First-principles data

We ran TASK on O interstitial near the amorphous HfO2/amorphous Al2O3 interface (4.9 Å from interface 1 in a-Al2O3, coordinated by 2 Al and 1 O in the 0 charge state and by 3 Al in the -2 charge state) (remark: one site in one model; shallow levels aren't counted; the defect moves or rebonds away from this site; its depth differs with its charge) and found that its equilibrium charge state for E_F = E_VBM of a-HfO2 is 0.00 e and its q(E_F = E_CBM), a-HfO2 is -2 e.

When an O vacancy with extra NH, near the a-HfO2/a-SiO2 interface (distance from interface 1 into the amorphous HfO2: 1.2 Å) is calculated with r2SCAN (remark: one site in one model; shallow levels aren't counted; the passivant doesn't stay bonded at the defect; includes a wider rearrangement of the stack; a more oxidized form may be more stable; its depth differs with its charge), the equilibrium charge state for E_F = E_VBM of a-HfO2 is 6 e and the q(E_F = E_CBM), a-HfO2 is 0.00 e.